First-principles data

- alpha-Al2O3, V_O-Y_Al pair, charge state +1, total spin 1/2, approximate point group C1: r2SCAN on HSE06 geometries integrated spin density summed over all Al sites 0.47 electrons, integrated spin density summed over all O sites 0.29 electrons, integrated spin density summed over all Y sites 0.24 electrons
- α-quartz GeO2 [P3121], Al on Ge's site, charge 0, spin 1/2, about C1 symmetry: r2SCAN on HSE06 geometries (remark: HSE06, which gave the structure, may spread the hole too far) integrated spin density summed over all Al sites -0.01 electrons, integrated spin density summed over all Ge sites -0.02 electrons, integrated spin density summed over all O sites 1.03 electrons
- monoclinic ZrO2 [P2_1/c, monoclinic], F_O-Al_Zr pair, q = +1, S = 1/2, 3-fold coordinated O site with a mean Zr–O distance of 2.09 Å, approximate C1 symmetry: r2SCAN on HSE06 geometries (remark: a lower, rearranged state exists) integrated spin density summed over all Al sites 0.00 electrons, integrated spin density summed over all F sites 0.00 electrons, integrated spin density summed over all O sites 1.03 electrons, integrated spin density summed over all Zr sites -0.03 electrons
- wurtzite AlN [P63mc], Mo on Al's site, charge +1, spin 1, about C3v symmetry: DD-PBE0 on HSE06 geometries integrated spin density summed over all Al sites 0.12 electrons, integrated spin density summed over all Mo sites 1.56 electrons, integrated spin density summed over all N sites 0.32 electrons
- HfZrO4 [Pc, monoclinic], La_Hf-Al_Zr pair, polar orthorhombic, layer-by-layer Hf/Zr ordering on (001), defect charge -1, total spin 1/2, defect point group ≈ C1: r2SCAN on HSE06 geometries (remark: this charge is never the stable one) integrated spin density summed over all Al sites -0.01 electrons, integrated spin density summed over all Hf sites -0.02 electrons, integrated spin density summed over all La sites 0.01 electrons, integrated spin density summed over all O sites 1.02 electrons, integrated spin density summed over all Zr sites 0.00 electrons